Computed values

[DFT (r2SCAN)] monoclinic P21/c ZrO2 with 6.25% cation-site Al doping and 1.56% of O sites vacant for charge compensation, epitaxially strained to the (001) plane of the polar phase at +3% biaxial strain, in its own lowest-energy orientation, single Zr30Al2O63 SQS (remark: not checked against measurements): shortest pseudocubic lattice parameter = 5.117 Å, b_pc (a_pc ≤ b_pc ≤ c_pc) = 5.206 Å, largest pseudocubic lattice parameter = 5.434 Å
[r2SCAN+rVV10] Ta/N co-substituted tetragonal HfO2 of space group P42/nmc, with Ta on 12.5% of cation sites and N on 6.25% of anion sites, stress-free, Hf28Ta4O60N4 SQS supercell, one configuration (remark: not checked against measurements; the tetragonal cell is distorted, and is tetragonal only on average): shortest pseudocubic lattice parameter = 5.051 Å, b_pc (a_pc ≤ b_pc ≤ c_pc) = 5.060 Å, largest pseudocubic lattice parameter = 5.202 Å
[DFT-PBEsol] t-phase HfO2 (P42/nmc) with 9.38% Co (cation-site basis) and 4.69% compensating O vacancies (O-site basis), stress-free, Hf29Co3O61 SQS supercell, one configuration (remark: not checked against measurements; the tetragonal cell is distorted, and is tetragonal only on average): shortest pseudocubic lattice parameter = 5.056 Å, b_pc (a_pc ≤ b_pc ≤ c_pc) = 5.072 Å, largest pseudocubic lattice parameter = 5.091 Å
[DFT (LDA)] monoclinic P21/c HfO2 with 3.12% cation-site Mg doping and 1.56% of O sites vacant for charge compensation, epitaxially strained to the (111) plane of the polar phase at +1% biaxial strain, in its own lowest-energy orientation, single Hf31MgO63 SQS (remark: not checked against measurements): shortest pseudocubic lattice parameter = 4.871 Å, b_pc (a_pc ≤ b_pc ≤ c_pc) = 5.012 Å, largest pseudocubic lattice parameter = 5.236 Å